Y3NS2 in Immm by r2SCAN -> plasma frequency 5.02 eV, rms Fermi velocity 7.31 ×10⁵ m/s, resistivity times mean free path 14.8 ×10⁻¹⁶ Ω m², lowest plasma frequency 3.96 eV, highest plasma frequency 5.82 eV, resistivity times mean free path along best axis 12.0 ×10⁻¹⁶ Ω m²
Ca6AgIn2 in P4_2/mnm by r2SCAN -> electrons per atom (filled shells, Ag 4d) 9.9, band centre from the Fermi level (filled shells, Ag 4d) -5.20 eV, electrons per atom (filled shells, In 5s) 1.6, band centre from the Fermi level (filled shells, In 5s) -5.31 eV, electrons per atom (filled shells, In 5p) 3.8, band centre from the Fermi level (filled shells, In 5p) -1.26 eV
Gd(NO3)3 in P21/c by r2SCAN+rVV10 shifted to the HSE06 gap -> refractive index at long wavelengths 1.70, electronic permittivity 2.90, refractive index at 589 nm 1.73, birefringence at long wavelengths 0.118, birefringence at 589 nm 0.126, Abbe number 38
BaRuOF4 in Pbcm by r2SCAN -> electron mass (along c) 27 m_e, electron mass (along a) 40 m_e
YPSe3S in P-1 by r2SCAN+rVV10 -> electrons per atom (filled shells, Y 4d) 1.7, electrons per atom (filled shells, P 3p) 2.9, electrons per atom (filled shells, Se 4p) 4.4, band centre from the valence band top (filled shells, Se 4p) -2.23 eV, electrons per atom (filled shells, S 3p) 4.6, band centre from the valence band top (filled shells, S 3p) -2.85 eV
Sc2NbRu3 in Cmmm by r2SCAN -> unscreened plasma energy of free electrons 5.09 eV, least unscreened plasma energy over polarisations 4.70 eV, lowest plasmon 11.34 eV, sunlight absorbed by an opaque piece 45 %, daylight through a 10 nm film 17 %, width of hyperbolic range 0.00 eV
Rb3TlPu3Se8 in R-3m by r2SCAN+rVV10 -> mean Bader charge (Rb) 0.80 e, mean Bader charge (Tl) 0.79 e, mean Bader charge (Pu) 1.80 e, mean Bader charge (Se) -1.08 e
Ca5Mg4Rh4 in I4/m by r2SCAN -> field gradient Vzz (Mg) 1.65 ×10²¹ V/m², field gradient's asymmetry (Mg) 0.35, quadrupole coupling size (Mg) 7.95 MHz, highest NQR line (Mg) 2.33 MHz, field gradient Vzz (Rh) 1.40 ×10²¹ V/m², field gradient's asymmetry (Rh) 0.10
TaFe2Al5 in I4/mmm by r2SCAN -> magnetic moment 0.00 μB per atom
Ca(AsF6)F in P-1 by r2SCAN -> bulk over shear modulus 2.46, longitudinal sound speed 4.27 km/s, transverse sound speed 2.19 km/s, mean sound speed 2.46 km/s, Debye temperature 315 K, minimum lattice thermal conductivity 0.89 W/(m K)
Cs2NaCaBr5 in Cmc2_1 by r2SCAN+rVV10 -> energy above hull 47 meV/atom, cohesive energy 3.43 eV/atom, density 3.72 g/cm³
LuBiO3 in C2/c by HSE06 -> calculated least direct gap 4.25 eV, calculated band gap with spin-orbit coupling 3.88 eV, calculated least direct gap with spin-orbit coupling 4.01 eV